Computed values

r2SCAN+rVV10 run on adsorbed TDMAHf on an adsorbate-free InAs(110) surface, molecular adsorbate, areal density 0.64 nm⁻² finished: E_def(surface) = 0.34 eV, deformation energy of the adsorbate = 1.25 eV, interaction energy between the deformed adsorbate and the deformed surface = -3.51 eV, non-local van der Waals contribution to the adsorption energy = -0.83 eV
LC-ωPBE-D3(BJ)/SMD//B3LYP-D4 run on the aqueous cleavage of the Si-N bond of Si(NH2)(OH)2-NHSiH3 (a cluster model of silicon nitride) by water (helped by NH3), 3 further explicit waters, etchant at 1 mol/L, associative path (remark: this method missed its lab check; in ωB97M-V/SMD it lies below a neighboring minimum, so is no barrier from that side) finished: Gibbs energy ΔG of transition state 2 (transfer of hydrogen) relative to the infinitely separated reactants at 25 °C = 9.2 kJ/mol, relative free energy ΔG of the Si–N bond-breaking transition state TS5 at 25 °C (separated reactants taken as zero) = 19.5 kJ/mol